Calculated properties

According to DFT-HSE06, Al substituting for Ga, with H added, near the a-Al$_2$O$_3$/a-InGaZnO$_4$ interface (6.3 Å into the amorphous InGaZnO4 from interface 1) (remark: one site in one model; includes a wider rearrangement of the stack; not checked against measurements) has a binding energy relative to interstitial H 4.7 Å into amorphous InGaZnO$_4$, bound positive, Fermi level at the amorphous InGaZnO$_4$ valence band edge of -0.03 eV, a binding energy relative to interstitial H 4.7 Å into amorphous InGaZnO$_4$, bound positive, midgap Fermi level of amorphous InGaZnO$_4$ of -0.03 eV and a binding energy relative to interstitial H 4.7 Å into amorphous InGaZnO$_4$, bound positive, Fermi level at the amorphous InGaZnO$_4$ conduction band edge of -0.03 eV.